Mg5Ag2Sb4 [No. 111] was studied in r2SCAN, where its magnetic moment equals 0.00 μ_B/atom.
Within r2SCAN, BiAlSiS4 [No. 68] is found to have a magnetic moment of 0.00 μ_B/atom.